Calculated properties

gaseous Ta(OEt), name: ethoxotantalum by ωB97M-V//ωB97X-D3(BJ) → Ta 6s AO contribution to the ionized MO (vertical ionization) 88 %, fraction of the vertically ionized orbital outside the occupied free-atom shells 7 %, rms radius of the hole orbital for vertical ionization 1.9 angstrom
gaseous Ta(NEt2)2, name: bis(diethylamido)tantalum by ωB97M-V//ωB97X-D3(BJ) → Ta 6s AO contribution to the ionized MO (vertical ionization) 53 %, Ta 5d AO contribution to the ionized MO (vertical ionization) 40 %, rms radius of the hole orbital for vertical ionization 1.9 angstrom